Simulation summary

r2SCAN gives the (100) facet of VZnSF₅ in #2 (terminated by half a plane of F, with S beneath and, on the other side, terminated by half a plane of F, with F and F beneath) an average surface energy of the two slab faces of 0.30 J/m2 and an average of the principal surface stresses (mean of both faces, tension positive) of 0.1 N/m.
r2SCAN predicts that the (100) facet of InNi₂La in #51 (LaNiIn-terminated, with Ni beneath and, on the other side, Ni-terminated, with LaNiIn beneath) has an average surface energy of the two slab faces of 1.22 J/m2 and an average of the principal surface stresses (mean of both faces, tension positive) of 0.9 N/m.
r2SCAN gives the (111) facet of PtBaSi in #198 (Pt-terminated, with 3 Si beneath and, on the other side, Ba-terminated, with Si beneath) an average surface energy of the two slab faces of 1.06 J/m2 and an average of the principal surface stresses (mean of both faces, tension positive) of 0.1 N/m.
r2SCAN+rVV10 predicts that the (01-120) facet of Ga₄CdSb₄S in #160 (Ga₄Sb₄-terminated, with CdS beneath and, on the other side, CdS-terminated, with Ga₄Sb₄ beneath) has an average surface energy of the two slab faces of 0.66 J/m2 and an average of the principal surface stresses (mean of both faces, tension positive) of 0.5 N/m.
r2SCAN predicts that the (001) surface of VRh2Zn in Pmmm (ending in Rh over Rh and 2 V and, on the other side, ending in 2 Zn over Rh) has an average surface energy of the two slab faces of 1.95 J/m2 and an average of the principal surface stresses (mean of both faces, tension positive) of 2.5 N/m.
r2SCAN predicts that the (01-12) facet of RuRh₂Ba₃O₉ in #160 (terminated by half a plane of O, with BaO beneath) has an average surface energy of the two slab faces of 1.06 J/m2 and an average of the principal surface stresses (mean of both faces, tension positive) of 0.6 N/m.
r2SCAN gives the (100) facet of Al₄Co₅Si in #123 (terminated by 5 Co, with Al₄Si beneath and, on the other side, Al₄Si-terminated, with 5 Co beneath) an average surface energy of the two slab faces of 2.71 J/m2 and an average of the principal surface stresses (mean of both faces, tension positive) of 2.5 N/m.
r2SCAN+rVV10 gives the (0001) surface of Y6FeSb2 in P-62m (ending in Y3Sb2 over Y3Fe and, on the other side, ending in Y3Fe over Y3Sb2) an average surface energy of the two slab faces of 1.27 J/m2 and an average of the principal surface stresses (mean of both faces, tension positive) of 1.1 N/m.